InP, platinum on the indium site (Pt(In)), charge +1, spin 1, about Cs symmetry, nucleus: Pt with 4 P at 2.32 to 2.36 Å, part of the defect and with the most spin by HSE (remark: transition-metal guests' couplings missed their lab check; the ground state is unsure; the orbital term is left out, and may be large) → axial component (A_∥ − A_iso)/2 of the ¹⁹⁵Pt hyperfine tensor -94.6 MHz
GaN, platinum interstitial (Pt(i)), charge +1, spin 1/2, about C1 symmetry, nucleus: Pt with 3 N at 1.95 to 2.45 Å and 5 Ga at 2.23 to 2.67 Å, part of the defect and with the most spin by PBEsol on HSE06 geometries (remark: transition-metal guests' couplings missed their lab check; the orbital term is left out, and may be large) → axial component (A_∥ − A_iso)/2 of the ¹⁹⁵Pt hyperfine tensor -162 MHz